Simulation summary

With DFT (LDA), we obtain for Sc-W co-doped m-Hf0.5Zr0.5O2 (P21/c), 12.5 cat% Sc and 6.25 cat% W (zero stress, one Hf13Zr13Sc4W2O64 special quasirandom structure (SQS)) (remark: not checked against measurements) a calculated band gap (counting any defect levels) of 2.4 eV.
With hybrid DFT (HSE06), we obtain for Si-Sn co-doped m-HfO2 (P21/c), 6.25 cat% Si and 6.25 cat% Sn (zero stress, one Hf28Si2Sn2O64 special quasirandom structure (SQS)) (remark: not checked against measurements) a calculated band gap (counting any defect levels) of 5.5 eV.
Calculations on AlN (wurtzite), Sr content 4.17% and Zr content 4.17% of cation sites (0 GPa, one Al44Sr2Zr2N48 quasirandom supercell, lowest of the unconstrained ferroelectric switching paths found, 48 formula units) with HSE06 on r²SCAN+rVV10 geometries yield a calculated band gap (at the transition state) of 4.0 eV.
With HSE06 on r²SCAN+rVV10 geometries, we obtain for GaN (wurtzite), Mg content 4.17% and Ge content 4.17% of cation sites (0 GPa, one Ga44Mg2Ge2N48 quasirandom supercell, lowest of the unconstrained ferroelectric switching paths found, 48 formula units) a calculated band gap (at the transition state) of 3.1 eV.
With hybrid DFT (HSE06), we obtain for wurtzite GaN with Be on 25% of the cation sites and Zr on 25% of the cation sites (stress-free, one quasi-random Ga24Be12Zr12N48 cell) (remark: this method missed its lab check) a calculated band gap (counting any defect levels) of 3.3 eV.
Calculations on monoclinic (P21/c) Hf0.5Zr0.5O2 with Pr on 18.8% of the cation sites and compensating vacancies on 4.69% of the O sites (stress-free, one quasi-random Hf13Zr13Pr6O61 cell) with hybrid DFT (HSE06) (remark: not checked against measurements; the monoclinic phase is strongly distorted; 4f levels left out) yield a calculated band gap (counting any defect levels) of 5.2 eV.
Calculations on Hf0.5Zr0.5O2:(Al,H) in the polar Pca2₁ phase, 3.12% cation-site Al and 1.56% anion-site H (cell relaxed to zero stress, single Zr16Hf15AlO63H SQS, all units switched together via the tetragonal structure) with HSE06 on r²SCAN+rVV10 geometries yield a calculated band gap (at the transition state) of 5.9 eV.
Calculations on polar Pca2₁ ZrO2 with cation-site fractions of 3.12% Ga and 3.12% V (zero stress, one Zr30GaVO64 special quasirandom structure (SQS)) with r²SCAN+rVV10 (remark: not checked against measurements) yield a calculated band gap (counting any defect levels) of 2.1 eV.
Calculations on a 0°-aligned MgCl2-on-HfS2 heterobilayer in the AbC AbC registry (stacking listed bottom to top, anions in uppercase, layers strained to a common in-plane lattice constant) with HSE06 on r²SCAN+rVV10 geometries (remark: not checked against measurements) yield a calculated band gap of 2.1 eV.
Calculations on wurtzite Al0.67Sc0.33N with As on 4.17% of the anion sites (stress-free, one quasi-random Al32Sc16N46As2 cell, lowest unconstrained path found for polarization reversal in 48 formula units) with HSE06 on r²SCAN+rVV10 geometries yield a calculated band gap (at the transition state) of 3.2 eV.
Calculations on Ba-site co-substituted BaTiO3 perovskite (1 Bi + 1 Li, 8-f.u. cell) (lowest-energy configuration in the search, zero-stress geometry, symmetry P4mm) with DD-PBE0 on r²SCAN+rVV10 geometries (remark: not checked against measurements) yield a calculated band gap of 3.5 eV.
Calculations on Er-substituted polar orthorhombic Hf0.5Zr0.5O2 with Er on 6.25% of cation sites and 1.56% of the O sites vacant to compensate it ((111) layer, +2% biaxial strain, one quasi-random Hf15Zr15Er2O63 structure, lowest polarization-inversion path found with no constraint on the path, 32 formula units) with HSE06 on r²SCAN+rVV10 geometries (remark: 4f levels left out) yield a calculated band gap (at the transition state) of 5.3 eV.